DFT results

With rev-vdW-DF2//r²SCAN+rVV10, we obtain for the reaction Si-H* + HfCl4 → Si-HfCl3* + HCl (ligand exchange on a hydrogen-ended surface) on Si(100)-(2×1), with one H on each dimer atom (1.18 nm² cell) (remark: not checked against measurements) a ΔE_ads before reaction (negative if bound) of -0.42 eV, an energy change on going from the separated reactants to the separated products of 1.35 eV, an energy of the adsorbed products relative to the separated reactants, before desorption of 1.01 eV and an energy of desorption of the gaseous product of 0.34 eV.